Calculated properties

DFT-PBEsol predicts that MoWB (P4/mbm, No. 127) has a volume of 12.0 Å³ per atom.
DFT-HSE06 predicts that the (110) surface of Ba2PN3 (Cmcm, No. 63) (16.4-Å-thick slab) has a calculated smallest direct gap of 1.606 eV.
r²SCAN+SOC predicts that a Hf-on-Pd substitution (HfPd) in cubic palladium diselenide (1 in every 8 substituted) has a substitution energy of -1.69 eV.
DFT-r2SCAN gives Cs2AgRhF6 (Fm-3m, No. 225) (remark: doubtful) a hole mass (harmonic mean over directions) of 6.966 m_e.
DFT-PBEsol predicts that the neutral Fe vacancy (VFe) (site 2 of 5) in Fe7Pt3Ni2 (P2/m, No. 10) (24-site supercell) has a density of states within about 0.4 eV of the Fermi level of 0.977 states/eV per atom, a spin polarisation near the Fermi level of -33.76 %, a net spin moment of the cell of 39.93 μB and a largest spin moment on one atom of 2.870 μB.
DFT (LDA) gives the (100) surface of YbCu2Si2 (I4/mmm) (7.8 Å film) (remark: doubtful: it includes the strain energy of another functional's geometry) a surface energy of 1.60 J/m².
LAK gives ordered Ba1.5Sr1.5SnO (R-3m, No. 166) a formation energy of -1.58 eV per atom.
DFT-HSE06 gives Ca2IrPt3Si4 (C222) a density of states within about 0.4 eV of the Fermi level of 0.264 states/eV per atom.